Hf2N [P-3m1]
functional: DFT-PBEsol
lowest optical phonon at the zone centre (negative if imaginary): 113.2 cm⁻¹
resistivity from phonons at 300 K (in the basal plane): 46.94 μΩ cm
resistivity from phonons at 300 K (along c): 38.29 μΩ cm
electron-phonon coupling constant λ: 0.654
electrons' mean free path at 300 K: 2.721 nm

delafossite CuFeO2 [R-3m]
functional: BEEF-vdW
lowest optical phonon at the zone centre (negative if imaginary): 110.7 cm⁻¹

vanadium silicide V5Si [R-3m], fixed Ti5Si cell
functional: SevenNet-0 (machine-learned potential)
remark: doubtful: a control may not isolate what it is meant to, or may not be quite as described
lowest optical phonon at the zone centre (negative if imaginary): -56.52 cm⁻¹

Sn3Si5GeC3 [Cm], ε_biax = +3% in the (001) plane
functional: DFT-r2SCAN
lowest optical phonon at the zone centre (negative if imaginary): 102.2 cm⁻¹

A15 V3Ge, uniaxially strained by -1% along [001]
functional: DFT-HSE06
lowest optical phonon at the zone centre (negative if imaginary): 107.6 cm⁻¹

Zr-V-Mo compound Zr2VMo2 [R-3m], fixed Ti2VMo2 cell
functional: DFT-r2SCAN
lowest optical phonon at the zone centre (negative if imaginary): 170.1 cm⁻¹

magnesium zinc hafnium oxide MgZnHfO4 [Imma]
functional: PET-OMat-S+D3(BJ) (machine-learned potential)
lowest optical phonon at the zone centre (negative if imaginary): 70.04 cm⁻¹
mean lattice thermal conductivity at 300 K: 10.14 W/(m K)
mean lattice thermal conductivity at 300 K with a single isotope of each element: 10.27 W/(m K)

Ni [Pm-3n]
functional: HSE12
remark: doubtful: the result may have an error that comes from the set-up or the analysis
lowest optical phonon at the zone centre (negative if imaginary): 77.27 cm⁻¹

titanium tantalum germanide TiTaGe2 [Pmmm]
functional: DFT-PBEsol
lowest optical phonon at the zone centre (negative if imaginary): 96.20 cm⁻¹

Cu-In compound CuIn [P6_3/mmc], uniaxially strained by +3% along [1-100]
functional: DFT-PBEsol
lowest optical phonon at the zone centre (negative if imaginary): 106.2 cm⁻¹

copper yttrium scandium nitride CuY2ScN [P4/mmm]
functional: DFT-PBEsol
lowest optical phonon at the zone centre (negative if imaginary): 76.86 cm⁻¹

BaTaNO2 [P4mm]
functional: DFT-PBEsol
lowest optical phonon at the zone centre (negative if imaginary): 123.9 cm⁻¹

indium aluminum nitride InAlN2 [R-3m], pressurized to 6 GPa
functional: DFT-PBEsol
lowest optical phonon at the zone centre (negative if imaginary): 195.3 cm⁻¹
lattice thermal conductivity across the c axis at 300 K: 16.74 W/(m K)

Ba4Ge3O10 [I4/mmm], uniaxially strained by +0.75% along [110]
functional: rigid-ion Morse (force field)
lowest optical phonon at the zone centre (negative if imaginary): 62.07 cm⁻¹

Ni-Al compound Ni5Al3 [Cmmm]
functional: PET-OMat-S (machine-learned potential)
lowest optical phonon at the zone centre (negative if imaginary): 114.2 cm⁻¹

Sc4TiO4 [I4/m]
functional: MACE-MPA-0 (machine-learned potential)
lowest optical phonon at the zone centre (negative if imaginary): 163.2 cm⁻¹